Computed values

r²SCAN gives Eu3Dy2Si3 (Pnma, no. 62) (remark: 4f moments left out; the magnetic order is undecided) a net moment of 2.64 μB/atom.
r²SCAN gives BaIrTe3 (C2/c, no. 15) an energy of formation of -0.87 eV/atom.